{"formula": "alarsite (AlAsO4)", "case": "Mo_As, in the growth that favours it most", "xc": "r2SCAN with HSE06 band edges", "formation energy with the Fermi level at midgap [eV]": 0.53}
{"formula": "Ca2Ge0.25Si0.75O4", "sg": "Pnma", "case": "random alloy", "xc": "r2SCAN", "ΔHf [eV atom⁻¹]": -3.19}
{"formula": "triclinic AsBaF7", "sg": "P-1", "case": "O_F, site 2i at 0.13 0.18 0.58, in the growth that favours it most", "xc": "r2SCAN with HSE06 band edges", "ΔEf(q = +1) with the Fermi energy at the VBM [eV]": 0.59, "ΔEf(q = 0) with the Fermi energy at the VBM [eV]": 1.87, "ΔEf(q = -1) with the Fermi energy at the VBM [eV]": 4.53}
{"formula": "orthorhombic Ca2CrN4Zn(110) slab", "sg": "Pmn21", "case": "terminated by Zn over N", "xc": "r2SCAN", "direction-averaged surface stress (tensile positive) [N/m]": 0.2}
{"formula": "monoclinic BiSb7Te12", "sg": "C2/m", "case": "Va_Bi", "xc": "HSE06", "(0/−) defect level above the top of the valence band [eV]": 0.00, "(0/−) defect level below the bottom of the conduction band [eV]": 0.48, "(−/2−) defect level above the top of the valence band [eV]": 0.00, "(−/2−) defect level below the bottom of the conduction band [eV]": 0.48, "(2−/3−) defect level above the top of the valence band [eV]": 0.00, "(2−/3−) defect level below the bottom of the conduction band [eV]": 0.48}
{"formula": "stannite Cu2HgSiTe4", "sg": "I-42m", "case": "neutral Va_Hg, Hg-rich", "xc": "r2SCAN+rVV10", "unrelaxed formation energy E_f [eV]": 1.01, "change in total magnetization [μ_B]": 0.0}
{"formula": "rhombohedral Br8HgMg3", "sg": "R-3m", "xc": "HSE06", "computed monolayer band gap [eV]": 3.25}
{"formula": "AgCuZrTe3", "sg": "C2/m", "case": "(20-1) surface, ending in Te over Te and Zr, from the bulk band edges", "xc": "HSE06", "ionization potential (IP) [eV]": 5.01}
{"formula": "pyrochlore Hf2La2O7", "sg": "Fd-3m", "case": "Hf_i", "xc": "HSE06", "(4+/3+) defect level above the top of the valence band [eV]": 4.14, "(4+/3+) defect level below the bottom of the conduction band [eV]": 1.84, "(3+/2+) defect level above the top of the valence band [eV]": 4.22, "(3+/2+) defect level below the bottom of the conduction band [eV]": 1.77, "(2+/2−) defect level above the top of the valence band [eV]": 4.81, "(2+/2−) defect level below the bottom of the conduction band [eV]": 1.17}
{"formula": "monoclinic As3Ge2PZn2", "sg": "C2", "case": "vanadium-for-zinc substitution", "xc": "r2SCAN with HSE06 band edges", "(+/0) defect level above the top of the valence band [eV]": 0.74, "(+/0) defect level below the bottom of the conduction band [eV]": 0.61}
{"formula": "K6MnS4", "sg": "P63mc", "case": "(11-20) surface, ending in K over KS, from the bulk band edges", "xc": "HSE06", "conduction band minimum below the vacuum level [eV]": 0.24}
{"formula": "monoclinic O3SnTi", "sg": "P21/m", "case": "In_Sn", "xc": "HSE06", "remark": "further charges may be stable", "(+/−) defect level above the top of the valence band [eV]": 1.33, "(+/−) defect level below the bottom of the conduction band [eV]": 1.76}
{"formula": "tetragonal BFeY", "sg": "P4/nmm", "xc": "r2SCAN+rVV10", "computed monolayer band gap [eV]": 0.00}
{"formula": "Bi2InS4", "sg": "Pbam", "case": "(110) surface, ending in Bi over S", "xc": "r2SCAN", "vacuum work function [eV]": 3.64}
{"formula": "monoclinic C6H4CsNO3", "sg": "P21/c", "case": "Va_N", "xc": "r2SCAN+rVV10 with HSE06 band edges", "unpaired-electron count n_unp at a net charge of +1": 0.00, "unpaired-electron count n_unp at a net charge of 0": 1, "unpaired-electron count n_unp at a net charge of -1": 0.00}
{"formula": "monoclinic Ge4InNi2Tm4(010) slab", "sg": "C2/m", "case": "terminated by Ge4InNi2Tm4 over Ge4InNi2Tm4", "xc": "r2SCAN", "vacuum work function [eV]": 4.01}
{"formula": "YNiIn2", "sg": "Cmcm", "case": "(100) surface, ending in YNiIn2 over YNiIn2", "xc": "r2SCAN", "surface energy σ [J/m2]": 1.35}
{"formula": "stibnite Sb2S3", "sg": "Pnma", "xc": "r2SCAN+rVV10 with HSE06 band edges", "p-type doping limit above the VBM [eV]": 0.28, "EC − EF at the n-type dopability limit [eV]": 0.51}
{"formula": "α-Ca3N2", "case": "neutral Va_Ca, Ca-rich", "xc": "r2SCAN", "defect formation enthalpy ΔHf [eV]": 4.77}
{"formula": "tetragonal BaO6SrTi2(101) slab", "sg": "P4/mmm", "case": "terminated by half a plane of SrO over TiO2", "xc": "r2SCAN", "Δz of surface O (positive away from the slab center) [Å]": -0.05, "Δz of surface Sr (positive away from the slab center) [Å]": -0.20}
{"formula": "monoclinic CoF8Y2(001) slab", "sg": "C2/m", "case": "terminated by F over 2 F, from the bulk band edges", "xc": "r2SCAN+U", "conduction band minimum below the vacuum level [eV]": 3.19}
{"formula": "monoclinic CdCu2In2Se5", "sg": "Cm", "xc": "r2SCAN+rVV10", "Cu–Se nearest-neighbor distance [Å]": 2.39, "In–Se nearest-neighbor distance [Å]": 2.58, "Cd–Se nearest-neighbor distance [Å]": 2.60}
{"formula": "tetragonal SV3(110) slab", "sg": "P42/nbc", "case": "terminated by V over 2 V", "xc": "r2SCAN", "Δz of surface V (positive away from the slab center) [Å]": -0.34}
{"formula": "wurtzite GaN", "sg": "P63mc", "case": "C on Ga's site next to O on N's site", "xc": "HSE06", "(2+/+) defect level above the top of the valence band [eV]": 2.52, "(2+/+) defect level below the bottom of the conduction band [eV]": 0.68}
{"formula": "monoclinic C2CaN2S2", "sg": "C2/c", "case": "Va_N", "xc": "DD-RSH-CAM", "(+/0) defect level above the top of the valence band [eV]": 2.80, "(+/0) defect level below the bottom of the conduction band [eV]": 3.13, "(0/2−) defect level above the top of the valence band [eV]": 3.94, "(0/2−) defect level below the bottom of the conduction band [eV]": 2.00, "(2−/3−) defect level above the top of the valence band [eV]": 5.11, "(2−/3−) defect level below the bottom of the conduction band [eV]": 0.83}
{"formula": "tetragonal BBa2N3Sr(101) slab", "sg": "P4/mmm", "case": "terminated by half a plane of Sr over Ba", "xc": "r2SCAN", "remark": "The ionisation energy lies outside the usual range, so it may be wrong", "Δz of surface Sr (positive away from the slab center) [Å]": -0.52}
{"formula": "tetragonal Cu2O4Sc(101) slab", "sg": "I41/a", "case": "terminated by O over ScO, from the bulk band edges", "xc": "r2SCAN", "conduction band minimum below the vacuum level [eV]": 5.05}
{"formula": "hexagonal Bi5HfLa3", "sg": "P63/mcm", "case": "Zn in dilute solid solution", "xc": "r2SCAN+rVV10", "remark": "it replaces Hf", "enthalpy of dissolution per solute atom at saturation [eV]": 0.93, "solute-induced volume change [Å³ per solute atom]": -1.9}
{"formula": "marcasite FeS2", "case": "O_S", "xc": "r2SCAN with HSE06 band edges", "E_ZPL (hole capture, initial charge -1) [eV]": 1.74, "dFC (hole capture, initial charge state -1) [eV]": 0.46, "mean phonon energy ħω for hole capture at q = -1 [meV]": 23, "lower bound to the Huang-Rhys S factor for hole capture at a centre in charge state -1": 20.2, "classical hole capture barrier (q = -1) [eV]": 0.90, "Eem (radiative h⁺ capture, initial charge -1) [eV]": 1.28}
{"formula": "rhombohedral AuGaO2(11-20) slab", "sg": "R-3m", "case": "terminated by AuGaO2 over AuGaO2", "xc": "r2SCAN", "Δz of surface Au (positive away from the slab center) [Å]": 0.01, "Δz of surface Ga (positive away from the slab center) [Å]": -0.20, "Δz of surface O (positive away from the slab center) [Å]": 0.02}
{"formula": "monoclinic AgInSSe", "sg": "Cc", "case": "Sr_Ag", "xc": "HSE06", "(+/0) defect level above the top of the valence band [eV]": 1.21, "(+/0) defect level below the bottom of the conduction band [eV]": 0.01}
{"formula": "brownmillerite Ba2In2O5", "xc": "r2SCAN", "ΔHf [eV atom⁻¹]": -2.32}